Crystal; Case; Functional; Remark; Energy of the transition state less that on the clean surface, both relative to the gas [eV]
reaction Ru(EtCp)(dmpd)* → Ru(cyclo[C(CHCH3)CHCHCHCH])(dmpd)* + H* on Ru(0001) precovered with 7.5 NH per nm²; 1.59 nm² cell, dmpd: 2,4-dimethylpentadienyl; RPBE//rev-vdW-DF2; it binds differently on the clean surface; 1.02
the reaction Mo((CH3)3CN)2(N(CH3)2)2* + O* → Mo((CH3)3CN)2(CH3NCH2)(N(CH3)2)* + OH* on Mo(110) precovered with 9.1 O per nm²; 1.75 nm² cell; r²SCAN+rVV10//rev-vdW-DF2; "the same calculation in rev-vdW-DF2 missed its lab check on clean surfaces' barriers; the clean surface's cell may differ in width"; 2.16